Calculated properties

| compound | symmetry | theory | result |
|---|---|---|---|
| Ba2ScTcO6 | C2/m | DFT (r2SCAN) | states at the Fermi level per eV per atom of its element (Ba 5d) 0.031; states at the Fermi level per eV per atom of its element (Sc 3d) 0.035; states at the Fermi level per eV per atom of its element (Tc 4d) 0.94; states at the Fermi level per eV per atom of its element (O 2p) 0.11 |
| Ca3Pd2Si4 | C2/m | DFT (r2SCAN) | states at the Fermi level per eV per atom of its element (Ca 3d) 0.38; states at the Fermi level per eV per atom of its element (Pd 4d) 0.30; states at the Fermi level per eV per atom of its element (Si 3p) 0.51 |
| RuZnSb6 | C2/m | r²SCAN+rVV10 | states at the Fermi level per eV per atom of its element (Ru 4d) 0.71; states at the Fermi level per eV per atom of its element (Zn 3d) 0.047; states at the Fermi level per eV per atom of its element (Sb 5s) 0.040; states at the Fermi level per eV per atom of its element (Sb 5p) 0.43 |
| YAu2Cd | Fm-3m | DFT (r2SCAN) | states at the Fermi level per eV per atom of its element (Y 4d) 1.02; states at the Fermi level per eV per atom of its element (Au 5d) 0.069; states at the Fermi level per eV per atom of its element (Cd 4d) 0.008 |
| NiPd4Zn5 | P4/mmm | DFT (r2SCAN) | states at the Fermi level per eV per atom of its element (Ni 3d) 0.51; states at the Fermi level per eV per atom of its element (Pd 4d) 0.19; states at the Fermi level per eV per atom of its element (Zn 3d) 0.007 |
| Pd2Au13 | P-1 | DFT (r2SCAN) | states at the Fermi level per eV per atom of its element (Pd 4d) 0.35; states at the Fermi level per eV per atom of its element (Au 5d) 0.086 |
| Sr2Rh2Cu15 | R-3m | DFT (r2SCAN) | states at the Fermi level per eV per atom of its element (Sr 4d) 0.42; states at the Fermi level per eV per atom of its element (Rh 4d) 1.44; states at the Fermi level per eV per atom of its element (Cu 3d) 0.12 |
| La2Zn5In3 | Ibam | DFT (r2SCAN) | states at the Fermi level per eV per atom of its element (La 5d) 0.65; states at the Fermi level per eV per atom of its element (La 4f) 0.081; states at the Fermi level per eV per atom of its element (Zn 3d) 0.008; states at the Fermi level per eV per atom of its element (In 5s) 0.024; states at the Fermi level per eV per atom of its element (In 5p) 0.29 |
| La2Ni3CuGe4 | P-4m2 | DFT (r2SCAN) | states at the Fermi level per eV per atom of its element (La 5d) 0.56; states at the Fermi level per eV per atom of its element (La 4f) 0.084; states at the Fermi level per eV per atom of its element (Ni 3d) 0.53; states at the Fermi level per eV per atom of its element (Cu 3d) 0.13; states at the Fermi level per eV per atom of its element (Ge 4s) 0.041; states at the Fermi level per eV per atom of its element (Ge 4p) 0.33 |
| Ba2Rh2Ga | R-3m | r²SCAN+rVV10 | states at the Fermi level per eV per atom of its element (Ba 5d) 0.32; states at the Fermi level per eV per atom of its element (Rh 4d) 0.21; states at the Fermi level per eV per atom of its element (Ga 4s) 0.043; states at the Fermi level per eV per atom of its element (Ga 4p) 0.27 |
| Sr3Sb2O | Cmcm | r²SCAN+rVV10 | states at the Fermi level per eV per atom of its element (Sr 4d) 0.051; states at the Fermi level per eV per atom of its element (Sb 5s) 0.016; states at the Fermi level per eV per atom of its element (Sb 5p) 0.35; states at the Fermi level per eV per atom of its element (O 2p) 0.006 |
| La2Ni4ZnAs3 | P-4m2 | DFT (r2SCAN) | states at the Fermi level per eV per atom of its element (La 5d) 0.66; states at the Fermi level per eV per atom of its element (La 4f) 0.10; states at the Fermi level per eV per atom of its element (Ni 3d) 0.56; states at the Fermi level per eV per atom of its element (Zn 3d) 0.013; states at the Fermi level per eV per atom of its element (As 4s) 0.021; states at the Fermi level per eV per atom of its element (As 4p) 0.30 |